Formula & Symmetry & System & Method & Remark & ⁷⁵As isotropic hfcc [MHz] & ⁷⁵As dipolar hyperfine coupling A$_{dip}$ (A∥ = A$_{iso}$ + 2A_dip) [MHz] \\
\hline
zincblende GaAs & F-43m, no. 216 & V$_\text{As}$-Ga$_\text{As}$ complex, charge 0, spin 1/2, about C1 symmetry, nucleus: As with 4 Ga at 2.45 to 2.50 Å, 4.12 Å from the atom with the most spin & r2SCAN on HSE06 geometries & the isotropic part lacks core polarization; in a test radical the isotropic part was over 25% off the all-electron value & 70.0 & 23.0 \\